B3LYP-D4/C-PCM run on second transition state of aqueous HF etching of the Si–O bond in Si(CH₃)(OH)₂–OSiH₃ (cluster model of low-k SiCOH), no further explicit waters, etchant at 1 mol/L, associative path; at this point: Si-O breaks and H transfer finished: Si–O distance to the leaving group = 2.029 angstrom, imaginary frequency magnitude = 1114 cm⁻¹
r2SCAN+rVV10 run on one Hf atom on suspended single-layer h-BN with a 21.8° tilt GB made of 5-7 rings, N-N bonded (remark: this method missed its lab check; the highest hop lies on one face, not in the crossing) finished: energy at the top of the pass-through barrier, relative to the atom far from the sheet = -0.51 eV, E_TS for penetration vs. bulk Hf = 6.17 eV, energy relative to an adatom on the pristine sheet at the transition state for passing through = 0.35 eV
HSE06//r2SCAN+rVV10 run on clean (11̄02)-oriented α-Al₂O₃ slab, 1.22 nm² cell finished: E_v of the slab's upper half relative to E_vac = -7.35 eV, conduction band minimum of the slab's upper half relative to vacuum = -1.57 eV
r2SCAN+rVV10 run on germanium (111), monolayer hydrogen-terminated (one H per top Ge atom), after 0.8 H per nm² are replaced by bromine, 1.25 nm² cell finished: average Bader charge, before surface modification, on surface Ge atoms that receive 1 added Br = 0.31 e, mean QTAIM (Bader) atomic charge of surface Ge in the modified surface, 1 added Br attached = 0.36 e, d_bb(Ge–Ge), mean over intact back bonds, before modification, surface Ge bonded to 1 added Br = 2.438 angstrom, mean d(Ge–Ge) of intact back bonds, post-modification, surface Ge with 1 added Br = 2.440 angstrom
r²SCAN run on amorphous In-Ga oxide (In:Ga = 1:5), Ga atom (bonded to 5 O; 3.58 Å from the defect) at an O vacancy holding one H (charge +1; as H on metal; the missing O was bonded to 4 Ga; nearest metals Ga at 1.9 Å, Ga at 2.2 Å, Ga at 2.3 Å, Ga at 2.5 Å and Ga at 3.3 Å) (remark: not checked against measurements; a learned potential made the glass; without the cell's charged background, about 0.2 eV higher per unit of positive charge; with the core hole its sign may differ) finished: initial-state gallium 1s core-electron binding energy minus its mean value in the film without defects = -0.05 eV, initial-state Ga 1s core-level shift (CLS) from the same atom's binding energy in the pristine structure = 0.19 eV
PBE0-D3(BJ)//ωB97X-D3(BJ) run on gas-phase dissociative electron attachment e⁻ + MnCp(CO)2(PH3) → Mn(CO)2(PH3)⁻ + Cp (remark: not checked against measurements; the double hybrid and the other functionals disagree) finished: thermochemical reaction threshold ΔE(0 K) = 3.30 eV
RPBE//r2SCAN+rVV10 run on otherwise clean GaN(10-10), reaction H2(g) + Cl* → H* + HCl(g) (exchange with a surface group; the molecule's H atom bonds to the surface group's Cl atom, and the rest of the molecule stays on the surface) at a surface Ga atom, a neighbouring N bears H, 1.32 nm² cell (remark: not checked against measurements; the products lie above the transition state; the saddle covers only part of the step) finished: activation energy from the adsorbed state = 0.55 eV, relative energy of the transition state (zero = separated reactants) = 0.61 eV, overall reaction barrier, maximum energy rise from any state to a subsequent state, including product desorption = 0.94 eV
r²SCAN run on IrO2 in P42/mnm, interstitial Cl, another low site, Cl takes a site of O and pushes that atom out, Cl next to 3 Ir and 4 O, host O displaced off the lattice sites, 0.26 Å from the nearest ideal O site (remark: not checked against measurements) finished: relative energy E_rel with respect to the site most favoured by r2SCAN (Cl with 3 Ir and 2 O neighbours, host O pushed off its lattice site, no zero-point correction) = 0.06 eV
PBEsol + defect scattering theory run on CoSi2 in Fm-3m, interstitial Cr next to a vacancy of Co, in a hole beside the vacant site (remark: not checked against measurements; it's magnetic in only some functionals) finished: Δρ_0/c in the dilute limit = 23.7 μΩ cm per at.%
harmonic transition-state theory on rev-vdW-DF2 run on the reaction Al(Me-amd)Cl* → AlCl* + Me-amd* on Al-terminated NiAl(100), Me-amd: N,N'-dimethylacetamidinate (remark: this method missed its lab check on barriers; a lower minimum than the products' lies just after the saddle) finished: log10 k_b (s⁻¹ per site, unit coverages) at 300 °C = 6.3
rev-vdW-DF2 on r2SCAN+rVV10 geometries run on a-GeS₂, reaction Ge-S + H2 → Ge-H + H-S of one molecule with one Ge-S bond, at one 2.22 Å bond picked as typical, with the attacked Ge bonded to 4 S, and the leaving S to 2 Ge at an angle of 106° to the bond (remark: barely checked against measurements; a learned potential made the glass; probably about 0.2 eV too low, to judge by coupled cluster on molecules) finished: transition-state energy relative to the gas-phase molecule and pristine glass = 1.93 eV, reaction barrier measured from the molecule's most stable state beside the bond = 2.01 eV
ωB97M-V/C-PCM//B3LYP-D4 run on the aqueous cleavage of the Ta-O bond of TaO(OH)2-OTaO(OH)2 (a cluster model of Ta2O5) by OH⁻, 2 further explicit waters, etchant at 1 mol/L, hydrolysis (remark: this method missed its lab check; rough, as its top isn't a saddle; the metal has fewer neighbors than in many solids, so may react far more easily than its film; the metal may hold too few waters; ωB97M-V's barriers on metals are below measured ones; forms with a further bridge, which can be much lower, were left out) finished: largest free energy barrier at 25 °C measured from the reactants or any preceding minimum = 65.3 kJ/mol, per-bond log10 TST rate (rate in s⁻¹) for 1 M etchant at T = 25 °C = 1.3
HISS + one-dimensional multiphonon theory with HSE06 coupling run on m-HfO₂, defect pair of a Ta dopant on a Hf site and a H interstitial defect, net spin 1 μB at charge +1 and 0 μB at charge 0, in a metastable form at charge +1 (remark: one charge is never the lowest (negative U); a lower electronic state was found; one vibration describes it poorly; the host also self-traps holes; such values missed their lab check badly, and real capture can be far faster) finished: hole-capture cross section of the 0 charge state at room temperature, direct multiphonon process = 4.7e-19 cm²
r2SCAN+rVV10 run on (101)-oriented alpha-cristobalite SiO₂ with a silanol number of 4.9 OH/nm2 (all single silanols), reaction O-InMe2* + glycol → O-InMe(OCH2CH2OH)* + CH4 (co-reactant's ligand exchange; following O-H* + InMe3 → O-InMe2* + CH4; the grafted In is bonded to one O and one OH of the surface), 1.63 nm² cell finished: zero-point correction to the barrier height measured from the adsorbed reactants = -0.12 eV, zero-point energy correction to the transition-state energy relative to the separated reactants = -0.11 eV, ΔZPE (separated reactants → separated products) = -0.10 eV
RPBE on rescaled r2SCAN geometries run on Ti₂AlC in P6₃/mmc, Ar bound to the Al vacancy, Ar next to 6 Ti and 6 Al (remark: not checked against measurements) finished: ZPE-uncorrected E_bind(Ar_i–vacancy) with attraction taken as positive = 3.56 eV, vacancy trap binding energy for the argon interstitial (attraction positive, r2SCAN ZPVE included) = 3.57 eV
r2SCAN+rVV10//rev-vdW-DF2 run on reaction Cu(CH3)* + H* → Cu* + CH4* on Al/Cu-terminated θ-CuAl2(101) (remark: this method puts whole depositions too far uphill) finished: reaction energy at infinite separation of the adsorbed species = -0.12 eV
HSE06 on r2SCAN geometries run on In-Ga-Zn oxide (amorphous, 1:2:1 metal atomic ratio), Zn atom (bonded to 4 O at 1.90 to 2.03 Å), defect-free, quenched sample 8 (remark: such values missed their lab check; a learned potential made the glass) finished: ⁶⁷Zn quadrupolar coupling constant C_Q = 29.7 MHz
RPBE ΔSCF on r2SCAN+rVV10 geometries run on bare W(110), surface W atom (bonded to 10 W, and to S of the adsorbate; level with the adsorbate-free surface's top heavy atom; one of 2 alike) beside intact adsorbed BuSH, coverage 0.88 per nm² (remark: its lab check passed, but had no case like this; at best metastable, as a reacted form is lower) finished: W 4f7/2 binding energy (referenced to the Fermi level, calibrated to one measured line) = 31.17 eV, tungsten 4f7/2 core-electron binding energy shift (ΔCEBE) from the same level in the substrate = -0.22 eV
r2SCAN on r2SCAN+rVV10 geometries run on bare AlN(101̄0) surface, F atom (bonded to B) of intact adsorbed BF3, coverage 1.08 per nm² (remark: at best metastable, as a reacted form is lower; a bond of the surface opens) finished: atoms-in-molecules (AIM) charge on F in the ground state = -0.84 e, Bader atomic charge q(F) in the core-hole final state, hole charge counted = -0.02 e, ΔN_Bader of the adsorbate (core-hole state minus ground state, overestimates charge transfer) = 0.18
rev-vdW-DF2 run on reaction Si₃H₈* + Cl* → SiH₃SiH₂SiH₂* + HCl* on Si-terminated tetragonal MoSi₂(112) precovered with 8.1 Cl per nm², 1.24 nm² cell (remark: the layer has a lower arrangement that the search missed; the barrier may be too high, as the path starts above the reactants' lowest state; the surface itself rearranges; the layer rearranges into a higher form than its reference, and a lower one may exist; may include a further rebuilding of the surface) finished: r(Si···H) of the scissile bond in the transition structure = 1.80 angstrom, TS H···Cl distance (bond formation) = 1.69 angstrom, ν_imag of the transition state (magnitude, slab frozen) = 797 cm⁻¹, net Bader charge on the adsorbate in the activated complex = -0.24 e, zero-point energy contribution to the forward activation barrier = -0.11 eV
HSE run on Ga on Si's site near the interface of Si3N4 on the polar faces of Al0.25Ga0.75N, 0.8 Å into the amorphous Si3N4 from interface 2, the N face, (000-1), of Al0.25Ga0.75N against Si3N4, at a site bonded to 4 N (remark: one site in one model; this method missed its lab check) finished: thermodynamic charge transition level ε(0/-1) referenced to the Al₀.₂₅Ga₀.₇₅N valence band maximum = 1.03 eV, depth of the (0/-1) level below the Al₀.₂₅Ga₀.₇₅N conduction band minimum = 2.69 eV, 0/-1 trap level above the valence band edge of amorphous Si₃N₄ = 0.50 eV, E_CBM(a-Si₃N₄) − ε(0/-1) = 3.94 eV
r2SCAN+rVV10 run on a-SiC:H with 42 at.% H (modeled as Si₄₀C₄₄H₆₀), reaction Si-CH3 + HBr → Si-Br + CH4 of one molecule with one Si-CH3 bond, at one 1.86 Å bond picked as typical, with the attacked Si bonded to 4 C, and the leaving C to 3 H and 1 Si at angles of 107°, 113° and 114° to the bond (remark: barely checked against measurements; the glass is a bond-switching model; probably about 0.2 eV too low, to judge by coupled cluster on molecules; the highest of 2 saddles) finished: transition-state energy relative to the gas-phase molecule and pristine glass = 1.65 eV, reaction barrier measured from the molecule's most stable state beside the bond = 1.55 eV
r²SCAN run on In-Ga-Zn oxide (amorphous, 2:1:3 metal atomic ratio), O atom (bonded to 1 In and 2 Ga; 3.34 Å from the defect) at interstitial H (charge -1; as a hydroxyl; nearest metals Zn at 2.3 Å, Zn at 2.4 Å, Ga at 2.7 Å, Zn at 2.9 Å and Ga at 3.0 Å) (remark: not checked against measurements; a learned potential made the glass; it may ionize in a larger cell; metals trap two of the electrons, and in HSE06 such forms are almost never as stable as charge +1; without the cell's charged background, about 0.2 eV higher per unit of positive charge; with the core hole its sign may differ) finished: initial-state oxygen 1s core-electron binding energy minus its mean value in the film without defects = -0.08 eV, initial-state O 1s core-level shift (CLS) from the same atom's binding energy in the pristine structure = -0.14 eV
r2SCAN on HSE06 geometries run on C in Fd-3m, W on C's site, charge +1, spin 1/2, about D2d symmetry, nucleus: C with 4 C at 1.50 to 1.56 Å, 2.61 Å from the atom with the most spin, mean of 8 alike (remark: in a test radical the isotropic part was over 25% off the all-electron value) finished: isotropic ¹³C hyperfine coupling constant = 35.7 MHz, ¹³C anisotropic hyperfine parameter b (A∥ = a + 2b) = 2.52 MHz
CCSD(T)//ωB97X-D3(BJ) run on the gas-phase dissociative electron attachment e⁻ + SbH2(NiPr2) → SbH(NiPr2)⁻ + H (remark: not checked against measurements) finished: thermochemical reaction threshold ΔE(0 K) = 1.43 eV
GGA-PBEsol run on a single Mo adatom on Al(111) under 3% of biaxial compression (remark: the same calculation in r2SCAN+rVV10 missed its lab check on metal adatoms; the adatom is metastable, as it's lower once it enters or rearranges the surface; functionals disagree on its spin) finished: ΔE_ads from the free atom (negative = exothermic) = -3.954 eV
HSE06//r2SCAN+rVV10 run on hydroxylated (111) surface of MgO bearing 13.1 bridging OH groups per nm², following replacement of 1.1 of these groups per nm² with bromine, 0.92 nm² cell finished: E_v of the slab's upper half relative to E_vac = -5.89 eV, conduction band minimum of the slab's upper half relative to vacuum = -0.94 eV
r2SCAN+rVV10 run on W(NtBu)2(NMe2)2 adsorbed on bare wurtzite ZnO(10-10), coverage 0.54 per nm², intact finished: Bader charge on the adsorbate (net, positive for electron loss) = 0.16 e, adsorption-induced vacuum level shift = -0.87 eV
HSE run on ordered Hf₀.₅Zr₀.₅O₂ in Pc, defect pair of a N dopant on an O site and a Si dopant on a Hf site, polar orthorhombic phase, Hf and Zr in alternate (001) planes, charge +2, spin 1/2, on the O site with 2 Hf and 2 Zr at a mean 2.19 Å, about C1 symmetry, nucleus: N with 1 O at 1.36 Å, 1 Si at 1.81 Å and 1 Zr at 2.39 Å, part of the defect and with the most spin finished: smallest-magnitude principal value of the ¹⁴N hyperfine tensor = -0.93 MHz, ¹⁴N A-tensor eigenvalue of intermediate magnitude = -3.24 MHz, A(¹⁴N) principal value (largest in magnitude) = 113 MHz, part of the ¹⁴N hyperfine constant a_iso due to core-electron spin polarization = -38.3 MHz
LC-ωPBE-D3(BJ)/SMD//B3LYP-D4 run on cleavage of the Al–O bond by HBr in water for the Al(OH)₂(H₂O)-OAl(OH)₂(H₂O) cluster model of Al₂O₃, 3 further explicit waters, etchant at 1 mol/L, its parts already together, direct path with no adduct (remark: this method missed its lab check; includes the metal's uptake of water; the metal may hold too few waters; forms with a further bridge, which can be much lower, were left out) finished: free energy of the pre-reaction complex with respect to the isolated reactants at 25 °C = -45.0 kJ/mol, product-complex free energy at 25 °C, referenced to the free reactants = -16.0 kJ/mol
r2SCAN+rVV10 run on InGaZnO₄ (amorphous, surface OH: 6.9 nm⁻²), band of the bend of OH bonded to Ga and In (the lower in wavenumber of 2 such; one mode per cell) at the reacting site after the step O-H* + SiH3(NiPr2) → O-SiH3* + HNiPr2, 1.2 nm² cell (remark: such values missed their lab check in r2SCAN+rVV10; one small patch, and a learned potential made the glass; the product may have lower forms; less sure, as it couples to atoms that were held) finished: wave number (harmonic) = 428 cm⁻¹, harmonic frequency ω of the deuterated analog (D for H) = 312 cm⁻¹
r²SCAN run on monoclinic ZrO2 in P21/c, Os on Zr's site, charge -2, atom: Zr with 7 O at 2.03 to 2.45 Å and 1 Os at 2.79 Å, 2.8 Å from the defect finished: QTAIM atomic charge of Zr in the ground state = 2.54 e, defect-induced change in the Bader charge on zirconium = -0.12 e